| formula | symmetry | case | method | remark | result | expt. |
|---|---|---|---|---|---|---|
| Fe<sub>3</sub>O<sub>4</sub> (ferroferric oxide) | Imma, #74 | - | PBEsol+U | has imaginary modes | electronic dielectric constant 8.19; index of refraction (n) 2.86; birefringence Δn 0.183; below-gap reflectance 0.232; electronic polarizability α<sub>e</sub> 12.5 Å³ per formula unit; max. polar LO freq. 653 1/cm | Fe3O4 (inverse spinel, Fd-3m): refractive index = 2.42 |
| CaIrSn<sub>2</sub> | Cmcm, #63 | - | r2SCAN meta-GGA | - | per-axis rms displacement of Ca atoms from equilibrium at 0 K 0.053 Å; per-axis rms displacement of Ir atoms from equilibrium at 0 K 0.031 Å; per-axis rms displacement of Sn atoms from equilibrium at 0 K 0.036 Å | - |
| KLiN<sub>2</sub>H<sub>4</sub>S<sub>2</sub>O<sub>6</sub> | P2<sub>1</sub>, #4 | - | r2SCAN meta-GGA | signs depend on the cell's orientation | second-order non-linear optical coefficient d14 -0.16 pm/V; second-order non-linear optical coefficient d22 0.15 pm/V; second-order non-linear optical coefficient d16 -0.15 pm/V; second-order non-linear optical coefficient d23 0.09 pm/V | - |
| TlMnF<sub>4</sub>·H<sub>2</sub>O | C2/c, #15 | - | HSE06 hybrid DFT | - | electronic dielectric constant 2.68; index of refraction (n) 1.64; birefringence Δn 0.048; below-gap reflectance 0.058; electronic polarizability α<sub>e</sub> 9.74 Å³ per formula unit | - |
| FeB-type hafnium monoboride | Pnma, #62 | - | r2SCAN meta-GGA | - | per-axis rms displacement of Hf atoms from equilibrium at 298 K 0.049 Å; per-axis rms displacement of B atoms from equilibrium at 298 K 0.066 Å | - |
| KLiMn2Si4O12 | C2/m | at 300 K | r²SCAN+U | - | median group velocity of heat-carrying phonons along the direction of lowest thermal conductivity 2.4 km/s; median lifetime of the phonons responsible for heat conduction along the hardest heat-flow direction 11 ps | - |
| BaBi<sub>2</sub>F<sub>12</sub> | P1, #1 | - | r²SCAN and r²SCAN+rVV10 | - | max. polar LO freq. 613 1/cm | - |
| Fe<sub>2</sub>F<sub>5</sub>·2H<sub>2</sub>O | C2/c, #15 | - | r²SCAN+U | - | minimum O–H interatomic distance 0.97 Å; minimum H–F interatomic distance 1.84 Å; minimum Fe–F interatomic distance 1.93 Å | - |